Simulation summary

compound; symmetry; functional; remark; result
BaSrF2Br2; P4mm; PET-MAD-S 1.6 (machine-learned potential); -; "direction-averaged lattice contribution to the thermal conductivity at 300 K 1.691 W/(m K); 300 K lattice thermal conductivity (LTC) transverse to the c axis 2.015 W/(m K); lattice thermal conductivity κL along c at 300 K 1.044 W/(m K); lattice thermal conductivity (κxx + κyy + κzz)/3 at 300 K with one isotope per element 1.698 W/(m K)"
Br₂Cs₃F; P-3m1, #164; PBEsol; doubtful; hole eff. mass (directional harmonic avg.) 1.891 mₑ